First-principles data

1. 6-atom Sn cluster on the clean buckled-dimer Ge(100)-p(2×2) surface, putative global minimum, unreacted with the surface: r²SCAN+rVV10 (remark: this method missed its lab check; a larger cell may hold a lower, longer shape; rests on an intact structure that is metastable against reacting with the surface; the flat form isn't level) energy released per atom when isolated adatoms aggregate into the cluster (positive if exothermic) 0.35 eV, detachment energy of one atom to an isolated adatom 0.27 eV, E_bind per atom, free-atom reference (positive = stable) 3.54 eV, energy required to break up into separate 4- and 2-atom clusters on the surface -0.10 eV, energy required to break up into separate 3- and 3-atom clusters on the surface -0.17 eV